Q: What does DFT-r2SCAN give for BaNi4Sb12 (Im-3)?
A: The interband ε2 (3 eV) is 21 and the interband ε2 (5 eV) is 6.6.

Q: What does r2SCAN + spin-orbit coupling give for SrCaSn2S4 (P2/m)?
A: The valence spin splitting is 0.00 meV, the valence spin splitting coefficient α is 0.00 eV Å, the conduction spin splitting is 0.00 meV and the conduction spin splitting coefficient α is 0.00 eV Å.

Task: estimate the DFT-r2SCAN result for tetragonal SnZrRh2 (I4/mmm).
Answer: mean Bader basin volume (Rh) 18.7 Å³, mean Bader basin volume (Zr) 12.8 Å³ and mean Bader basin volume (Sn) 17.5 Å³

Task: estimate the r2SCAN+U result for LaMnO3 (P63/mmc).
Answer: mean Bader basin volume (La) 17.5 Å³, mean Bader basin volume (Mn) 10.5 Å³ and mean Bader basin volume (O) 14.5 Å³

Task: estimate the DFT-r2SCAN result for La4Ag2Au3 (C2/m).
Answer: field gradient Vzz (Ag) 5.96 ×10²¹ V/m² and field gradient's asymmetry (Ag) 0.54

Q: What does DFT-r2SCAN give for rhombohedral Al3PtCa2 (R-3m)?
A: The plasma frequency is 5.13 eV, the rms Fermi velocity is 7.11 ×10⁵ m/s, the resistivity times mean free path is 13.9 ×10⁻¹⁶ Ω m², the lowest plasma frequency is 4.97 eV, the highest plasma frequency is 5.20 eV and the resistivity times mean free path along best axis is 13.3 ×10⁻¹⁶ Ω m².

Q: What does DFT-r2SCAN give for tetragonal Al2Zn9Ba (I41/amd)?
A: The plasma frequency is 4.24 eV, the rms Fermi velocity is 6.18 ×10⁵ m/s, the resistivity times mean free path is 18.0 ×10⁻¹⁶ Ω m², the lowest plasma frequency is 3.84 eV, the highest plasma frequency is 4.94 eV and the resistivity times mean free path along best axis is 14.2 ×10⁻¹⁶ Ω m².

Task: estimate the DFT-r2SCAN result for TiMn2Ga5 (I4/mmm).
Answer: log moment slope with log volume 1.46 and hydrostatic bulk modulus 98.2 GPa

Q: What does DFT-r2SCAN give for tetragonal RuFeCaSi2 (I-4m2)?
A: The states at the Fermi level per eV per atom of its element (Ca 3d) is 0.18, the states at the Fermi level per eV per atom of its element (Fe 3d) is 0.70, the states at the Fermi level per eV per atom of its element (Ru 4d) is 0.54 and the states at the Fermi level per eV per atom of its element (Si 3p) is 0.15.

Task: estimate the DFT-r2SCAN result for tetragonal Ga3MgSr2Ge4 (P-4m2).
Answer: field gradient Vzz (Sr) 0.34 ×10²¹ V/m², field gradient's asymmetry (Sr) 0.62, quadrupole coupling size (Sr) 2.52 MHz, highest NQR line (Sr) 0.407 MHz, field gradient Vzz (Mg) -0.35 ×10²¹ V/m² and field gradient's asymmetry (Mg) 0.00

Q: What does DFT-r2SCAN give for rhombohedral RuCo3S8 (R-3)?
A: The mean Bader charge (Co) is 0.74 e, the mean Bader charge (Ru) is 0.68 e and the mean Bader charge (S) is -0.36 e.

Q: What does DFT-r2SCAN give for orthorhombic Rh3Sr2 (Cmce)?
A: The field gradient Vzz (Sr) is -4.55 ×10²¹ V/m², the field gradient's asymmetry (Sr) is 0.84, the quadrupole coupling size (Sr) is 33.5 MHz and the highest NQR line (Sr) is 5.26 MHz.

Q: What does DFT-r2SCAN give for orthorhombic ZnRu6Hf5 (Immm)?
A: The states at the Fermi level per eV per atom of its element (Hf 5d) is 0.30, the states at the Fermi level per eV per atom of its element (Ru 4d) is 0.33 and the states at the Fermi level per eV per atom of its element (Zn 3d) is 0.024.

Task: estimate the DFT-HSE06 result for tetragonal VAg2CsO4 (I-42m).
Answer: theoretical least direct gap 3.14 eV and theoretical band gap with spin-orbit coupling 3.01 eV

Q: What does r2SCAN+rVV10 shifted to the HSE06 gap give for trigonal In2Ca2S5 (P-3m1)?
A: The refractive index at 589 nm (across c) is 2.34 and the refractive index at 589 nm (along c) is 2.53.

Q: What does DFT-r2SCAN give for orthorhombic In4Pd4Sr3 (Immm)?
A: The mean Bader charge (Sr) is 1.36 e, the mean Bader charge (Pd) is -1.08 e and the mean Bader charge (In) is 0.06 e.

Task: estimate the r2SCAN shifted to the HSE06 gap result for monoclinic Na3ErP2O8 (C2/m) (remark: 4f levels left out).
Answer: onset of direct absorption at 1 per μm 7.45 eV, theoretical onset above band gap 0.78 eV, onset of direct absorption at 10 per μm 8.27 eV, direct absorption at 589 nm 0.00 per μm and efficiency of an ideal solar cell 0.5 μm thick by direct absorption 0.0 %

Q: What does r2SCAN+rVV10 give for monoclinic C4H7NO6 (P21/c)?
A: The formation energy is -0.84 eV per atom.

Q: What does DFT-r2SCAN give for Hf2IrGe (P21/m)?
A: The bulk modulus is 152 GPa.

Q: What does DFT-r2SCAN give for rhombohedral ordered Sr0.5Ca0.5Au2Sn (R-3m)?
A: The states at the Fermi level per eV per atom of its element (Sr 4d) is 0.45, the states at the Fermi level per eV per atom of its element (Ca 3d) is 0.27, the states at the Fermi level per eV per atom of its element (Au 5d) is 0.073, the states at the Fermi level per eV per atom of its element (Sn 5s) is 0.033 and the states at the Fermi level per eV per atom of its element (Sn 5p) is 0.57.

Task: estimate the DFT-r2SCAN result for tetragonal AlPt4Sr2Ge3 (P-4m2).
Answer: states at the Fermi level per eV per atom of its element (Sr 4d) 0.46, states at the Fermi level per eV per atom of its element (Pt 5d) 0.36, states at the Fermi level per eV per atom of its element (Al 3p) 0.49, states at the Fermi level per eV per atom of its element (Ge 4s) 0.039 and states at the Fermi level per eV per atom of its element (Ge 4p) 0.49

Task: estimate the DFT-HSE06 result for rhombohedral PtPdIrRh (R3m).
Answer: theoretical band gap 0.00 eV

Task: estimate the DFT-r2SCAN result for monoclinic RbCl2F8 (C2/m).
Answer: field gradient Vzz (Rb) -1.75 ×10²¹ V/m², field gradient's asymmetry (Rb) 0.18, quadrupole coupling size (Rb) 5.66 MHz, highest NQR line (Rb) 2.84 MHz, field gradient Vzz (Cl) -59.3 ×10²¹ V/m² and field gradient's asymmetry (Cl) 0.00

Task: estimate the DFT-HSE06 result for tetragonal GaPt2Hf2Sb (I-42d).
Answer: theoretical least direct gap 1.30 eV, theoretical band gap with spin-orbit coupling 1.19 eV and theoretical least direct gap with spin-orbit coupling 1.19 eV